Calculated properties

Formula, System, Functional, Remark, Result
OH-terminated α-cristobalite SiO2(101) bearing 4.9 single Si–OH groups per square nanometer, "O atom (in C4H12NO3Si; bonded to 2 O) of the adsorbed product of the step O-SiMe2(NMe2)* + O3 → O-SiMe(NMe2)(CH2-OOOH)* (earlier: SiMe2(NMe2)2 binds at O-H and loses NMe2 as HNMe2), coverage 0.61 per nm²", PBEsol ΔSCF on r²SCAN+rVV10 geometries, "its lab check passed, but had no case like this; the product may have lower forms; less sure, as electrons probably drifted into a level that the hole pulls down", O 1s core-electron binding energy (CEBE) from the adsorbate-free substrate's vacuum level on a scale anchored to one measured line 540.27 eV; binding energy offset of the oxygen 1s photoemission peak from the substrate's own peak 2.32 eV
"hydroxylated monoclinic HfO2(-111) surface (2.3 terminal OH/nm², 2.3 bridging OH/nm²)", "surface O atom (bonded to 2 H and Hf; donating an H bond to O; 0.4 Å above the adsorbate-free surface's top heavy atom) beside reacted tBuCOOH (split into C5H9O2 (on Hf) and H (on O)), coverage 0.76 per nm²", PBEsol ΔSCF on r²SCAN+rVV10 geometries, "its lab check passed, but had no case like this; other products may be lower", O 1s core-electron binding energy (CEBE) from the adsorbate-free substrate's vacuum level on a scale anchored to one measured line 538.37 eV; binding energy offset of the oxygen 1s photoemission peak from the substrate's own peak 3.03 eV
clean (-111)-oriented monoclinic ZrO2 surface, "surface O atom (bonded to 2 Zr, and to Hf of the adsorbate; level with the adsorbate-free surface's top heavy atom) beside the adsorbed product of the step Hf(NMe2)4 → Hf(NMe2)3* + NMe2*, coverage 0.75 per nm²", r²SCAN ΔSCF on r²SCAN+rVV10 geometries, "its lab check passed, but had no case like this; the product may have lower forms", O 1s core-electron binding energy (CEBE) from the adsorbate-free substrate's vacuum level on a scale anchored to one measured line 535.02 eV; binding energy offset of the oxygen 1s photoemission peak from the substrate's own peak -0.13 eV; O 1s initial-state shift vs. the substrate line -0.30 eV; final-state term of ΔEB(O 1s) relative to the substrate peak 0.17 eV
am-InGaZnO4 with a surface OH concentration of 6.9 per nm², "surface O atom (bonded to H and Ga, and to Ta of the adsorbate; 0.3 Å below the adsorbate-free surface's top heavy atom) beside the adsorbed product of the step O-TaCl4* + H2O → O-TaCl3(OH)* + HCl (earlier: TaCl5 binds at O-H and loses Cl as HCl), coverage 0.86 per nm²", PBEsol ΔSCF on r²SCAN+rVV10 geometries, "its lab check passed, but had no case like this; one small patch, and a learned potential made the glass; the surface is metastable, as it has a lower form; the product may have lower forms", O 1s core-electron binding energy (CEBE) from the adsorbate-free substrate's vacuum level on a scale anchored to one measured line 537.54 eV; binding energy offset of the oxygen 1s photoemission peak from the substrate's own peak 2.89 eV
"hydroxylated α-Al2O3(0001), with 15.3 bridging OH per nm²", "O atom (in C3H7AlO; bonded to C and Al) of the adsorbed product of the step O-H* + O-AlMe(OiPr)* → (O)2Al(OiPr)* + CH4 (earlier: AlMe2(OiPr) monomer binds at O-H and loses Me as CH4), coverage 0.73 per nm²", HSE06 ΔSCF on r²SCAN+rVV10 geometries, "its lab check passed, but had no case like this; the product may have lower forms", O 1s core-electron binding energy (CEBE) from the adsorbate-free substrate's vacuum level on a scale anchored to one measured line 535.35 eV; binding energy offset of the oxygen 1s photoemission peak from the substrate's own peak 1.20 eV
amorphous HfO2 between W(110) electrodes, O atom (bonded to 1 W at 1.98 Å and 3 Hf at 2.16 to 2.55 Å; 2.2 Å into the amorphous HfO2 from the electrode's outer plane) in a stack, PBEsol ΔSCF on r²SCAN geometries, "atoms' shifts narrowly missed their lab check; one small model of the interface; the stack has a lower, rebuilt form; the oxide's binding energies are probably too high", O 1s core-level binding energy referenced to EF and calibrated against one experimental peak 530.84 eV